Simulation summary

reaction Ru(C2H5)Cp(CO)2* → RuCp(CO)2* + C2H5* on Ru(10-15) precovered with 4.1 C2H5 per nm², 1.69 nm² cell by harmonic transition-state theory on r2SCAN+rVV10//rev-vdW-DF2 (remark: the same calculation in rev-vdW-DF2 missed its lab check on clean surfaces' barriers; any barrier to entering the layer is left out; may be too fast, as any rise to the separated fragments isn't counted) → base-10 logarithm of the reaction probability per incident gas molecule at 300 °C, if not blocked by the layer 0.0
dissociation step *Al(CH3)3 → *Al(CH3)2 + *CH3 on Cl/Rh(111) with 6.0 Cl atoms per nm² already on the surface, 1.01 nm² cell by harmonic transition-state theory on r2SCAN+rVV10//rev-vdW-DF2 (remark: the same calculation in rev-vdW-DF2 missed its lab check on clean surfaces' barriers; the layer rearranges into a higher form than its reference, and a lower one may exist; any barrier to entering the layer is left out; the slab's lower magnetic state isn't used; may be too fast, as any rise to the separated fragments isn't counted) → base-10 logarithm of the reaction probability per incident gas molecule at 300 °C, if not blocked by the layer 0.0
reaction HI* → H* + I* on Mo(110) precovered with 2.3 acac per nm², 1.75 nm² cell, acac: acetylacetonate by harmonic transition-state theory on r2SCAN+rVV10//rev-vdW-DF2 (remark: the same calculation in rev-vdW-DF2 missed its lab check on clean surfaces' barriers; the layer has a lower arrangement that the search missed; any barrier to entering the layer is left out; the saddle is mainly another motion than the bond's breaking) → base-10 logarithm of the reaction probability per incident gas molecule at 300 °C, if not blocked by the layer -0.8